ωB97M-V//r2SCAN+rVV10 gives C2H4 adsorbed on amorphous HfO2 with 6.7 OH per nm² (coverage 0.84 per nm², intact) (remark: not checked against measurements; one small patch, and a learned potential made the glass) an E_slab+ads − E_slab − E_ads,free of -0.55 eV.
PBEsol ΔSCF on r2SCAN+rVV10 geometries gives a Si atom (bonded to 3 Cl, and to N of the surface) of intact adsorbed Si2Cl6 on clean TiN(100) (coverage 0.86 per nm²) (remark: not checked against measurements; partly dissociated, with a bond stretched by over 18%) a work-function-corrected Si 2p3/2 BE shift (adsorbate-free surface Φ added) relative to Si bonded to 3 Cl and Si in gas-phase Si2Cl6 of -5.23 eV.
HSE06 ΔSCF on r2SCAN+rVV10 geometries predicts that a surface Si atom (bonded to 4 O; 2.2 Å below the adsorbate-free surface's top heavy atom) beside reacted hexafluorobutadiene (split into C5H3F5 (with CH3 from the slab, with no bond to the surface) and F (on Si)) on CH3-functionalized a-SiO2 with 4.1 Si-CH3 sites per nm² (coverage 0.69 per nm²) (remark: its lab check passed, but had no case like this; one small patch, and a learned potential made the glass; other products may be lower) has a Si 2p3/2 binding energy (referenced to the vacuum level of the adsorbate-free surface, calibrated to one measured line) of 108.23 eV and a Si 2p3/2 BE shift from the substrate signal of 0.13 eV.
LAK predicts that Cl on N's site in a stack of amorphous HfO2 between TiN(001) electrodes with 5.2 more O per nm² (in the electrode's outer plane at interface 1, at a site bonded to 1 Hf + 5 Ti, 8.6×10¹³ per cm²) (remark: one site in one model; includes another atom's leaving its site; not checked against measurements) has a formation energy at the metal gate Fermi level, chemical potentials from Cl2 and N2 molecules of 1.31 eV.
PBE0-D3(BJ)//ωB97X-D3(BJ) gives the gas-phase dissociative electron attachment e⁻ + AlMe(NHMe) → Al(NHMe) + CH3⁻ (remark: not checked against measurements) a 0 K thermochemical limit for the reaction of 1.86 eV.
r²SCAN predicts that an excess Pb atom dissolved in fluorosilicate glass (SiOF) at 7% F (mean over cells' lowest sites) (remark: not checked against measurements; the glass is a bond-switching model) has a double donor level (1+/2+) above Ev of 2.43 eV and a donor level (0/1+) above Ev of 4.31 eV.
r2SCAN+rVV10 predicts that epitaxial V strained to the in-plane lattice of Zn(0001) (remark: this method missed its lab check on wetting) has a layer 1 addition energy per atom, relative to the equilibrium bulk metal (negative: wets) of 1.15 eV, a ΔE per atom for adding monolayer 2 from unstrained bulk metal of 0.02 eV, a ΔE per atom for adding monolayer 3 from unstrained bulk metal of 0.12 eV, a Δγ for the first monolayer, bulk-metal reference of 3.16 J/m^2, a binding energy per atom of the first monolayer relative to free atoms (positive = bound) of 3.76 eV and an energy per film atom to move the first monolayer from on top of the substrate to just below its top layer of -0.61 eV.
r2SCAN-D4/SMD//B3LYP-D4 predicts that the Si(NH2)2(OH)-NHSiH3 + H2O reaction in aqueous solution (Si–N cleavage, silicon nitride cluster model) (3 further explicit waters, in pure water, associative path) (remark: this method missed its lab check; the change with temperature is unreliable; ωB97M-V's Si-N barriers are far below those from measured etch rates) has a base-10 logarithm of the per-bond Eyring rate (s⁻¹) in neat water at 80 °C of 3.8 and a base-10 logarithm of the per-bond Eyring rate (s⁻¹) in neat water at 160 °C of 4.1.
harmonic free energies on r2SCAN+rVV10//rev-vdW-DF2 gives NH3* on Ru(0001) (1.02 nm² cell) (remark: rough, and ignores reactions) an equilibrium surface coverage at 200 °C under 10 Pa of NH3 of 2.0 per nm², an equilibrium surface coverage at 300 °C under 10 Pa of NH3 of 0.0 per nm² and an equilibrium surface coverage at 400 °C under 10 Pa of NH3 of 0.0 per nm².
r2SCAN+rVV10 predicts that the etch step (*Si)SiF3 + *Si-F → *Si-*Si + SiF4(g) (SiF4 leaving, with a neighbour's F; once the site has reacted with 2 F2) on Si(110) surface with each topmost Si atom bonded to one F atom (1.25 nm² cell) (remark: this method missed its lab check on desorption; may include the relief of strain in an etched pit) has an energy of reaction to form the isolated products of -0.67 eV and a desorption energy of the gas-phase product of 0.36 eV.
PBEsol predicts that HfO2 doped with 12.5% V (cation-site basis) in the polar orthorhombic Pca2_1 phase, with 3.12% cation vacancies (cation-site basis) as charge compensation (stress-free, one quasi-random Hf27V4O64 cell, uniform polarization reversal through the tetragonal structure) (remark: not checked against measurements; the tetragonal structure is distorted) has a transition-state energy for polarization switching, relative to the initial polar state of 91.1 meV per formula unit, a relative energy of the reversed state (initial state = 0, dopants not redistributed) of 47.4 meV per formula unit and a Ps = ΔP/2 along the c axis of 40.9 μC/cm².
r2SCAN molecular dynamics gives one impact of a neutral 15 eV Ar atom on bare Mo(110) surface (incident along the normal, aimed at a point 0.1 Å from the highest Mo atom, on a line that passes 0.10 Å from Mo at the top and 1.47 Å from Mo 2.1 Å below the top, slab at 0 K, depths below the host's highest atom, negative above it) (remark: one trajectory, not a mean) a substrate kinetic energy Ek at 69.6 fs of 5.05 eV, a substrate kinetic energy Ek at 83.6 fs of 4.93 eV, a substrate kinetic energy Ek at 124.3 fs of 3.05 eV and a substrate kinetic energy Ek at 292.3 fs of 3.92 eV.
harmonic transition-state theory on rev-vdW-DF2 gives the reaction CH3CH(CH3)OH* → CH3CH(CH2)OH* + H* on Rh(111) precovered with 3.0 PF3 per nm² (1.01 nm² cell) (remark: this method missed its lab check on clean surfaces' barriers; any barrier to entering the layer is left out; may be too fast, as any rise to the separated fragments isn't counted) a log₁₀ of the reaction probability per gas-surface collision at 300 °C, without blocking by the layer of -2.1.
r2SCAN+rVV10 gives the reaction Ir(hfac)3* → Ir(hfac)3(g) at the added Ir atom (originally bonded to 3 Ir) on Ir(111) with a single adatom (1.59 nm² cell) (remark: not checked against measurements) an energy to desorb the etch product of 3.80 eV.
DD-PBE0 + transition-state theory with r2SCAN prefactors predicts that interstitial H in amorphous In-Zn-O with an In/Zn atomic ratio of 1/5 (mean over samples) (remark: a learned potential made the glass; the activation energy is too high, to judge by measurements) has a log10 of the defect diffusion coefficient in cm²/s at 100 °C, with the Fermi level at the CBM and trapping at charge -1 of -16.8, a log10 of the defect diffusion coefficient in cm²/s at 200 °C, with the Fermi level at the CBM and trapping at charge -1 of -13.5, a log10 of the defect diffusion coefficient in cm²/s at 300 °C, with the Fermi level at the CBM and trapping at charge -1 of -11.5 and a log10 of the defect diffusion coefficient in cm²/s at 400 °C, with the Fermi level at the CBM and trapping at charge -1 of -10.0.
ωB97M-V/SMD//B3LYP-D4 predicts that the aqueous reaction Si(NH2)2F-NHSiH3 + F⁻ (Si–N cleavage, SiN_x cluster model) (2 further explicit waters, etchant at 1 mol/L, associative path) (remark: this method missed its lab check) has an Eel(reactant complex) − Eel(separated reactants) of -42.0 kJ/mol, an electronic energy of the first saddle point (Si–O bond making with H transfer) relative to the separated-reactant asymptote of 2.0 kJ/mol, an electronic energy of formation of the first intermediate (adduct) from the isolated reactants of -24.2 kJ/mol, a ΔE(TS2, 2 H transfers) relative to separated reactants of -7.9 kJ/mol, an electronic energy of the adduct intermediate IM2 with respect to the separated reactants of -93.7 kJ/mol and an Eel(TS3, Si–F forming) − Eel(separated reactants) of -20.2 kJ/mol.